r2SCAN+SOC predicts that HfNbTiN3 in I4mm (at the lattice parameters of HfZrTiN3) has a near-Fermi-level density of states (DOS, window half-width ≈ 0.2 eV) of 0.341 states/eV per atom.
DFT (PBEsol) gives HfZrN2 in P-6m2 a near-Fermi-level density of states (DOS, window half-width ≈ 0.2 eV) of 0.259 states/eV per atom, a shear modulus (VRH average) of 162.6 GPa, a Young's modulus (Voigt–Reuss–Hill average) of 406.7 GPa, a C11 of 523.8 GPa, a C12 of 151.1 GPa and a C13 of 134.3 GPa.